Computed values

Compound  Case  Theory  Remark  Stable charge state with the Fermi level at the valence band maximum of bixbyite In2O3 [e]  Equilibrium charge state (E_F at the CBM of bixbyite-type In2O3) [e]
one N atom replacing O in the vicinity of the bixbyite-type In2O3(001)/amorphous Al2O3 interface  7.2 Å away from interface 1, within the bixbyite In2O3  HISS  one site in one model; shallow levels aren't counted; includes a wider rearrangement of the stack  3  -1